Simulation summary

According to SCAN, LiYGa<sub>4</sub> [P-6m2] has a density of states within about 0.4 eV of the Fermi level of 0.130 states/eV per atom. According to PBEsol, the HfNb<sub>2</sub>VC<sub>4</sub> (11-20) surface [R3m] (4.7 Å slab) has a work function of 4.05 eV.